Simulation summary

PBEsol+DMFT gives monoclinic PdTeI2 (P21/m, monoclinic) a largest long-lived d-shell local moment in the paramagnetic state of 0.000 μ_B, a maximum equal-time d-shell moment of 0.713 μ_B and a quasiparticle mass enhancement of 1.012.